DFT results

| Formula | Space group | Case | Method | Result |
|---|---|---|---|---|
| B2CoFe3 | Fmm2, #42 | (110) surface plane, film 7.2 angstroms in thickness | GGA-PBE | work function 4.33 eV |
| GeMnP2Se6 | C2, #5 | two-dimensional crystal, 1 monolayer | LDA | electron affinity 4.48 eV |
| Te4S5 | P1 | - | LDA | shear modulus (Hill average) 16.51 GPa; Young's modulus (Hill average) 42.01 GPa; Poisson's ratio (Hill average) 0.272 |
| CNb | I4/mmm, #139 | N dopant on a C site (N_C), biaxial ε∥ = +1.6% on (001), doping level 1/16 | vdW-DF-C09 | density of states within about 0.4 eV of the Fermi level 0.367 states/eV per atom |